| compound | symmetry | system | method | result |
|---|---|---|---|---|
| cubic diamond (C) | - | substitutional B impurity complexed with a substitutional Sn impurity, charge state +1, C_3v symmetry | r2SCAN | ⟨d(B–C)⟩ over 3 C neighbors of the defect B 1.526 Å; net spin magnetic moment 0 μB |
| 4H-SiC | P63mc | B-for-Si substitution complexed with the C vacancy, 4H polytype, charge state 0, point group Cs | PBEsol at r²SCAN's lattice | ⟨d(B–C)⟩ over 3 C neighbors of the defect B 1.632 Å |